Within r2SCAN + SOC, holes in KCd(CO3)F (space group P-6c2) (remark: The holes are so heavy that they may hop rather than move in bands, which the calculation assumes) is found to have a Seebeck coefficient α for a doping density of 1e+18/cm³ at 600 K of 860 μV/K, a Seebeck coefficient α for a doping density of 1e+19/cm³ at 600 K of 661 μV/K, a Seebeck coefficient α for a doping density of 1e+20/cm³ at 600 K of 462 μV/K and a Seebeck coefficient α for a doping density of 1e+21/cm³ at 600 K of 262 μV/K.